DFT results

[PBE+D3(BJ)] orthorhombic AlB7N8 in Cmm2, -1% [100] uniaxial strain: hole mass (harmonic mean over directions) = 1.267 m_e, energy relative to the unstrained cell = 2.118 meV/atom, uniaxial stress, positive in tension = -7.044 GPa
[r2SCAN] Ag3Bi in Pm-3m: bulk modulus = 81 GPa
[PBEsol] trigonal Cd2SSe in P3m1, biaxial ε∥ = -1%, (0001) plane: strain normal to the (0001) plane = 0.913 %
[PET-OMat-S (machine-learned potential)] hexagonal MnS in P6_3/mmc, -2.4% [11-20] uniaxial strain: energy relative to the unstrained cell = 2.443 meV/atom, uniaxial stress, positive in tension = -2.419 GPa
[PBEsol] orthorhombic LiCr3O8 in Pnnm, FM state: largest spin moment on one atom = 2.082 μB
[PBE] rhombohedral CdSnP2 in R3m, +1.5% [0001] uniaxial strain: density of states within about 0.2 eV of the Fermi level = 0.137 states/eV per atom, mean Fermi velocity = 3.202 10⁵ m/s, energy relative to the unstrained cell = 1.525 meV/atom, uniaxial stress, positive in tension = 1.172 GPa
[PBE] orthorhombic VPtNi in Imm2: volume = 13.1 Å³ per atom
[HSE06@PBE] Cd3TeO6 in P21/c, -1% biaxial strain in the (001) plane: calculated band gap = 2.25 eV